## GaInSTe (R3m)
r2SCAN+D3(BJ) results
calculated smallest direct gap: 1.016 eV